First-principles data

According to DFT-HSE06, monoclinic AgGeSiP3 in Cm, No. 8 has a calculated lowest direct bandgap of 0.41 eV, a calculated band gap with SOC of 0.33 eV, a mass per unit volume of 4.15 g/cc and an E_compound − E_competing phases of 32 meV per atom.

At the DFT-HSE06 level, Ga2TeS2 in I41md shows a calculated lowest direct bandgap of 3.16 eV.

According to DFT-HSE06, trigonal ScGeO3 in P-31m, No. 162 has a calculated lowest direct bandgap of 5.16 eV.

At the DFT-HSE06 level, Sr2Ga2O5 in Pbca shows a calculated lowest direct bandgap of 4.83 eV, a mass per unit volume of 5.05 g/cc and an E_compound − E_competing phases of 8 meV per atom.

At the r2SCANh level, monoclinic AlVW2O8 in P2/c, No. 13 shows a calculated lowest direct bandgap of 1.64 eV, a calculated band gap with SOC of 1.49 eV, a mass per unit volume of 7.81 g/cc and an E_compound − E_competing phases of 53 meV per atom.

At the HSE06+D3 level, orthorhombic SrAg2SnSe4 in I222, No. 23 shows a calculated lowest direct bandgap of 1.10 eV, a calculated band gap with SOC of 0.49 eV, a mass per unit volume of 6.02 g/cc and an E_compound − E_competing phases of 25 meV per atom.

According to DFT-HSE06, rhombohedral Y2O3 in R-3, No. 148 has a calculated lowest direct bandgap of 5.72 eV and a calculated band gap with SOC of 5.70 eV. In experiments on Y2O3 (Ia-3), the band gap is 5.6 eV (approximate).

At the r2SCAN+rVV10 level, tetragonal Al2SbAs in P-4m2, No. 115 shows a calculated lowest direct bandgap of 1.03 eV.

At the HSE06+D3 level, cubic K3BiTe3 in P213, No. 198 shows a calculated lowest direct bandgap of 2.16 eV, a calculated band gap with SOC of 1.65 eV, a mass per unit volume of 4.71 g/cc and an E_compound − E_competing phases of 7 meV per atom.

At the DFT-HSE06 level, rhombohedral CdGaSbSe in R3m, No. 160 shows a calculated lowest direct bandgap of 0.97 eV.

At the DFT-HSE06 level, tetragonal AgHg2GaSe4 in I-42m, No. 121 shows a calculated lowest direct bandgap of 0.56 eV and a calculated band gap with SOC of 0.47 eV.

According to r2SCAN+rVV10, monoclinic Sr2LaGa11O20 in Cm, No. 8 has a calculated lowest direct bandgap of 3.47 eV.

At the DFT-HSE06 level, tetragonal In2GeS in I-42d, No. 122 shows a calculated lowest direct bandgap of 0.68 eV and a calculated band gap with SOC of 0.66 eV.

According to DFT-HSE06, rhombohedral CdAlSbS in R3m, No. 160 has a calculated lowest direct bandgap of 1.05 eV and a calculated band gap with SOC of 0.84 eV.

At the DFT-HSE06 level, cubic Ca3V5O12 in Ia-3d, No. 230 shows a calculated lowest direct bandgap of 1.91 eV.

At the DFT-HSE06 level, tetragonal Cd5TeS4 in I-4, No. 82 shows a calculated lowest direct bandgap of 1.90 eV and a calculated band gap with SOC of 1.79 eV. Measurements on CdS0.8Te0.2 (alloy, wurtzite, P63mc) find an optical gap of 2.0 eV (film, direct allowed transition, optical transmission).